{"formula": "the reaction HCOOH* → CHOH* + O* on Ru(10-15) precovered with 2.4 Me-amd per nm²", "case": "1.69 nm² cell, Me-amd: N,N'-dimethylacetamidinate", "xc": "r2SCAN+rVV10//rev-vdW-DF2", "remark": "the same calculation in rev-vdW-DF2 missed its lab check on clean surfaces' barriers", "forward activation barrier from the adsorbed reactant [eV]": 0.53, "reverse activation barrier from the separately adsorbed products [eV]": 1.55}
{"formula": "surface step H₂* → 2 H* over Al-terminated Al₃Ta(110) carrying 2.9 I per nm²", "case": "simulation cell of 1.4 nm² in the surface plane", "xc": "optB88-vdW//rev-vdW-DF2", "remark": "the same calculation in rev-vdW-DF2 missed its lab check on clean surfaces' barriers; the saddle is mainly another motion than the bond's breaking", "forward activation barrier from the adsorbed reactant [eV]": 0.74, "reverse activation barrier from the separately adsorbed products [eV]": 1.17, "TS energy vs. gas-phase reactant [eV]": 0.66}
{"formula": "Si₃H₈* → SiH₃SiHSiH₃* + H* over Si-terminated CoSi₂(111) in the presence of 1.3 iPr-amd per nm²", "case": "1.49 nm² cell, iPr-amd: N,N'-diisopropylacetamidinate", "xc": "RPBE//rev-vdW-DF2", "remark": "the reactant is unbound in this method, so this means little", "forward activation barrier from the adsorbed reactant [eV]": 2.04}
{"formula": "the reaction Ru(EtCp)2* → Ru(cyclo[C(CHCH3)CHCHCHCH])(EtCp)* + H* on Al-terminated RuAl(100) precovered with 1.9 (EtCp) per nm²", "case": "1.61 nm² cell", "xc": "optB88-vdW//rev-vdW-DF2", "remark": "the same calculation in rev-vdW-DF2 missed its lab check on clean surfaces' barriers; the layer has a lower arrangement that the search missed; the layer rearranges into a higher form than its reference, and a lower one may exist; the search may have missed a lower arrangement of the layer", "forward activation barrier from the adsorbed reactant [eV]": 1.68, "TS energy vs. gas-phase reactant [eV]": 0.51, "transition-state destabilisation relative to the clean surface, both energies referenced to the gas (positive = less stable) [eV]": 0.12}